DFT results

Calculations on CdMgGe (F-43m) with r2SCAN yield a mixing energy relative to Mg2Ge and Cd2Ge in the Fm-3m structure of -16.81 meV atom⁻¹.